clean (111) facet of Cu, reaction Cu(hfac)2 → Cu(hfac)* + hfac* (Cu(hfac)2 = bis(hexafluoroacetylacetonato)copper) at a full inhibitor layer of aniline (bound by aniline → C6H6N* + ½ H2; 5.4 per nm²), 1.48 nm² slab cell, gas phase at 10 Pa by transition-state theory on r2SCAN+rVV10 (remark: not checked against measurements; a lower path may exist; an inhibitor lifts off the surface, over an unknown barrier; crowded by its periodic images; from a constrained structure, not a true saddle; includes a rearrangement of the surface; the inhibitors move aside, over an unknown barrier; with estimated vibrations) -> log10 of the forward prefactor in s⁻¹ at 250 °C, with the adsorbed state as the initial state 14.0, common logarithm of the forward reaction rate coefficient (per second, from the adsorbed state) at 250 °C -48.2
clean (0001) facet of Ru, reaction Hf(NMe2)4 → Hf(NMe2)3* + NMe2* (Hf(NMe2)4 = tetrakis(dimethylamido)hafnium) at a full inhibitor layer of CF3C2H4SH (bound by CF3C2H4SH → C3H4SF3* + ½ H2; 5.7 per nm²), less one molecule per cell,, 1.57 nm² slab cell, gas phase at 10 Pa by transition-state theory on r2SCAN+rVV10 (remark: not checked against measurements; a surface atom is drawn up, over an unknown barrier; from a constrained structure, not a true saddle; the reference layer relaxed to a lower form; with estimated vibrations) -> log10 of the forward prefactor in s⁻¹ at 250 °C, with the adsorbed state as the initial state 8.6, common logarithm of the forward reaction rate coefficient (per second, from the adsorbed state) at 250 °C -48.8
bare W(110), reaction Mo(NtBu)2(NMe2)2 → Mo(NtBu)2(NMe2)* + NMe2* (Mo(NtBu)2(NMe2)2 = bis(tert-butylimido)bis(dimethylamido)molybdenum) at a full inhibitor layer of butanethiol (bound by BuSH → C4H9S* + ½ H2; 6.1 per nm²), 1.48 nm² cell, gas at 10 Pa by transition-state theory on r2SCAN+rVV10 (remark: not checked against measurements; a surface atom is drawn up, over an unknown barrier; from a constrained structure, not a true saddle; with estimated vibrations) -> log10 of the forward prefactor in s⁻¹ at 250 °C, with the adsorbed state as the initial state 9.3, common logarithm of the forward reaction rate coefficient (per second, from the adsorbed state) at 250 °C -76.8
TiN(100) (clean surface), reaction RuO4 → RuO3* + O* at a full inhibitor layer of butyltrihydroxysilane (bound by Si(nBu)(OH)3 → SiC4H11O3* + ½ H2; 5.6 per nm²), 1.78 nm² slab cell, gas phase at 10 Pa by transition-state theory on r2SCAN+rVV10 (remark: not checked against measurements; from a constrained structure, not a true saddle; with estimated vibrations) -> log10 of the forward prefactor in s⁻¹ at 250 °C, with the adsorbed state as the initial state 10.8, common logarithm of the forward reaction rate coefficient (per second, from the adsorbed state) at 250 °C -17.5
amorphous HfO2 with 6.7×10¹⁴ OH/cm², reaction HfCl4 → HfCl3* + Cl* at a full inhibitor layer of pinacolborane (bound by HBpin + H* → BC6H12O2* + H2; 3.3 per nm²), 1.19 nm² slab cell, gas phase at 10 Pa by transition-state theory on r2SCAN+rVV10 (remark: not checked against measurements; from a constrained structure, not a true saddle; one patch of a glass that a learned potential made; the top may be a constrained point on the way into the layer; with estimated vibrations) -> log10 of the forward prefactor in s⁻¹ at 250 °C, with the adsorbed state as the initial state 11.4, common logarithm of the forward reaction rate coefficient (per second, from the adsorbed state) at 250 °C -19.0